At the rev-vdW-DF2 level, MoBr on B/Mo(110) at an B precoverage of 23.2 atoms/nm² (periodic surface cell of 1.12 square nanometres) shows a shortest bond from adsorbate Mo to surface B of 2.19 Å, a shortest bond from adsorbate Mo to surface Mo of 3.02 Å and a Mo-Br bond length within the adsorbate of 2.40 Å.